{"compound": "Ag3Cu2NiSb2", "space_group": "#160", "method": "GGA-PBEsol", "E_f [eV/atom]": 0.10}
{"compound": "C12H10Br2CdN2O4", "space_group": "P-1", "method": "rVV10", "VRH shear modulus G [GPa]": 5.79, "isotropic Young's modulus in the Voigt–Reuss–Hill (VRH) scheme [GPa]": 15.56, "Poisson's ratio from the Hill-averaged bulk and shear moduli": 0.344}
{"compound": "NaAs3O4I2", "space_group": "#38", "system": "2 GPa", "method": "GGA-PBEsol", "hole effective mass (harmonic mean over directions) [m0]": 0.533}
{"compound": "CClF3", "space_group": "#36", "system": "4 GPa", "method": "HSE06+D3", "longest F bond length in the first coordination shell [Å]": 1.332, "dilatation ΔV/V [%]": -22.61}
{"compound": "BaSbO3", "space_group": "#221", "system": "2 GPa", "method": "vdW-DF2", "density of states within about 0.2 eV of the Fermi energy [states/eV per atom]": 0.155, "VRH shear modulus G [GPa]": 68.06, "isotropic Young's modulus in the Voigt–Reuss–Hill (VRH) scheme [GPa]": 171.8, "elastic tensor component C11 [GPa]": 216.0, "elastic tensor component C12 [GPa]": 72.43, "elastic tensor component C44 [GPa]": 65.67}
{"compound": "CrOF2", "space_group": "#123", "method": "AM05", "remark": "not the ground state", "atomic volume [Å³ per atom]": 12.8}
{"compound": "ScRh4In3", "space_group": "#166", "method": "HSE", "remark": "without LO-TO splitting", "highest phonon wavenumber at q = 0 (without LO–TO splitting) [cm⁻¹]": 239}
{"compound": "CoRuAl", "space_group": "I4mm", "method": "GGA-PBEsol", "remark": "without LO-TO splitting", "highest phonon wavenumber at q = 0 (without LO–TO splitting) [cm⁻¹]": 340}